{"formula": "AlN(10-10), with one NH2 on each top Al and one H on each top N, after adsorbing 4.3 HF per nm²", "case": "0.93 nm² slab cell", "xc": "r2SCAN+rVV10", "mean Bader charge before the modification (surface Al bonded to 1 F of the added atoms) [e]": 2.51, "mean Bader charge after the modification (surface Al bonded to 1 F of the added atoms) [e]": 2.53, "mean length of the intact back bonds to N before the modification (surface Al bonded to 1 F of the added atoms) [Å]": 1.898, "mean length of the intact back bonds to N after the modification (surface Al bonded to 1 F of the added atoms) [Å]": 1.905}